{"formula": "a-InGaZnO4 (cooling rate 270 K/ps)", "case": "O atom (neighbours In at 2.05 Å (which has 5 O), In at 2.08 Å (6 O), In at 2.12 Å (6 O); 3.73 Å from the defect) at an O vacancy (charge 0; the missing O was bonded to 2 In and 1 Ga; nearest metals Ga at 1.1 Å, In at 2.0 Å, In at 3.0 Å, Zn at 3.2 Å and In at 3.6 Å)", "xc": "DFT-r2SCAN", "remark": "such values missed their lab check; a learned potential made the glass; includes a lasting rearrangement of the glass", "C_Q (e²qQ/h) of ¹⁷O [MHz]": 3.94, "electric-field-gradient (EFG) asymmetry η": 0.42}